Calculated properties

compound, symmetry, system, theory, remark, e²qQ/h of ²⁷Al [MHz], integrated spin magnetization in the atom's Voronoi volume [electrons]
α-Al2O3, R-3c, "Ta on Al's site, charge -3, spin 1/2, about C1 symmetry, nucleus: Al with 5 O at 1.82 to 2.10 Å, 2.52 Å from the atom with the most spin", PBEsol on HSE06 geometries, this charge is never the stable one, -8.64, 0.042
beta-Si3N4, -, "Al_Si-B_Si pair, charge -1, spin 1/2, about Cs symmetry, nucleus: Al with 4 N at 1.82 to 1.90 Å, part of the defect, 1.9 Å from the atom with the most spin", PBEsol on HSE06 geometries, -, -4.76, 0.001